DFT results

Within PBEsol on HSE06 geometries, a C vacancy (charge +2; 0.8 Å into the 4H-SiC from the interface; nearest its centre are O at 0.3 Å, Si at 1.7 Å and Si at 1.9 Å) in a stack of SiO2/4H-SiC(11-20) (remark: atoms' shifts narrowly missed their lab check; one small model of the interface; atoms move off their sites) is found to have a defect-induced C 1s core-level binding-energy shift without final-state effects, for an individual atom 3.2 Å from the defect centre of 0.97 eV, a defect-induced Si 2p core-level binding-energy shift without final-state effects, for an individual atom 3.2 Å from the defect centre of 0.97 eV and a defect-induced Si 2p core-level binding-energy shift without final-state effects, for an individual atom 3.3 Å from the defect centre of 1.28 eV.